Q: What does LDA+U give for MnFeS2O8 (Amm2, #38) (2 + 2 superlattice)?
A: The magnetic moment per atom is 0.75 μ_B/atom.

As measured, SnSb (B1, Fm-3m) has a density of 6.94 g/cm³.
Q: What does r2SCAN give for SnSb (P6/mmm, #191) (1 + 1 superlattice)?
A: The mass density is 7.071 g cm⁻³, the average nearest-neighbor distance is 3.082 angstrom, the unit-cell parameter a is 3.252 angstrom, the c-axis length is 6.164 angstrom, the Sn–neighbour distance averaged over the 8 closest atoms is 3.210 angstrom and the Sb–neighbour distance averaged over the 8 closest atoms is 3.210 angstrom.

Task: estimate the PBE result for Ni4GeSi3 (Pm, #6).
Answer: DOS within ~0.4 eV of EF 0.304 states/eV per atom

Q: What does HSE06 give for MgCdZn2O4 (Pm, #6) (2 + 2 superlattice)?
A: The calculated E_gap is 2.17 eV.